compound & case & functional & remark & result \\
\hline
wurtzite zinc oxide & oxygen divacancy (V_O–V_O), net spin 0 μB at charge +2 and 1 μB at charge +1 & DFT (r2SCAN) & one charge is never the lowest (negative U); from an extrapolated curve; such values missed their lab check & Franck–Condon energy E_FC in final charge state +1, from the ground-state geometry of initial charge state +2 0.84 eV; HR factor, q = +1, starting at the q = +2 geometry 52 \\
one Al atom on free-standing monolayer 1H-MoS2 with two S vacancies, one in each face and as close as they can be & where it lands & r2SCAN+rVV10 & - & q_Bader(Al) 0.83 e; Hirshfeld magnetic moment of Al 0.86 μB; total magnetic moment 3 μB; distance of closest approach between Al and Mo atoms 2.72 Å \\
polar orthorhombic (Pca2_1) Hf₀.₅Zr₀.₅O₂, Al on 12.5% of cation sites, Ce on 6.25% of cation sites, compensating O vacancies on 3.12% of O sites & stress-free, one quasi-random Hf13Zr13Al4Ce2O62 cell & DFT (LDA) & - & mean static k value at fixed strain 27.0; clamped static relative permittivity along a (long axis) 21.7; κ along b (static, fixed strain) 25.2; ε_c at fixed strain (static, polar axis) 34.1 \\
short-circuited SrRuO₃/PbTiO₃/SrRuO₃ (001) capacitor with a tetragonal P4mm film and RuO₂-terminated electrodes & 13 cation planes thick, ending in PbO, cubic perovskite SrRuO3 strained to fit the film, abrupt single-domain model, at the interface that the polarization points toward & r2SCAN+rVV10 & not checked against measurements & area-normalised count of contacts from film lead to electrode strontium 6.6 per nm²; minimum d(Pb–Sr) across the interface (film Pb, electrode Sr) 3.90 Å; mean contact distance between the film's lead and the electrode's strontium atoms 3.90 Å \\